First-principles data

[DFT-HSE06] wurtzite gallium(III) nitride [P63mc, no. 186], substitutional Na impurity at the Ga site (NaGa), charge -1, spin 1/2, about Cs symmetry, nucleus: Ga with 4 N at 1.94 to 1.96 Å, 3.44 Å from the atom with the most spin, mean of 2 alike (remark: the isotropic part lacks core polarization): ⁶⁹Ga principal hyperfine coupling constant (smallest in magnitude) = -3.71 MHz, intermediate-magnitude principal value of the ⁶⁹Ga hyperfine tensor = -4.78 MHz, ⁶⁹Ga principal hyperfine coupling constant (largest in magnitude) = -5.22 MHz